Calculated properties

With r2SCAN, we obtain for MoO3 (R-3) a density of 4.42 g/cm³, an energy above competing phases of 6 meV/atom and a cohesive energy of 5.60 eV/atom. Experiment gives MoO3 (molybdite, Pnma) a density of 4.71 g/cm³ (299 K, X-ray density). Experiment gives MoO3 (rhombic, Pnma) a cohesive energy of 5.5367 eV per atom (0 K).

With r2SCAN, we obtain for CoNi2H4 (P4/mmm) a density of 6.59 g/cm³, a cohesive energy of 3.27 eV/atom and a states at Fermi level of 0.377 per eV per atom.

Calculations on C49 ZrSi2 with r2SCAN yield a density of 4.87 g/cm³, an energy above competing phases of -2 meV/atom, a cohesive energy of 5.66 eV/atom and a states at Fermi level of 0.21 per eV per atom. Experiment gives it a density of 4.9 g/cm³ (theoretical density).

Calculations on Mg2Ni4Cr3Mo3O24 (Amm2) with r2SCAN yield a density of 4.24 g/cm³, an energy above competing phases of 17 meV/atom and a cohesive energy of 5.21 eV/atom.